DD-PBE0 on HSE06 geometries predicts that the O_As–Sn_Ga complex in GaAs (charge +1, spin 1/2, about C3v symmetry, nucleus: As with 4 Ga at 2.44 to 2.46 Å, 4.81 Å from the atom with the most spin, mean of 3 alike) (remark: this charge is never the stable one; the isotropic part lacks core polarization) has a ⁷⁵As isotropic hyperfine coupling constant a_iso of -2.72 MHz and a ⁷⁵As anisotropic hyperfine constant b (A∥ = a + 2b) of 1.17 MHz.